- monoclinic gallium oxide, Br_{O} center, charge +2, spin 1/2, on the O site with 3 Ga at a mean 1.91 Å, about C1 symmetry, nucleus: Br with 3 Ga at 2.48 to 2.64 Å and 2 O at 2.51 to 2.81 Å, part of the defect, 2.51 Å from the atom with the most spin: PBEsol on HSE06 geometries (remark: this charge is never the stable one) e²qQ/h of ⁷⁹Br 191 MHz, net unpaired spin inside the atomic Voronoi polyhedron 0.254 electrons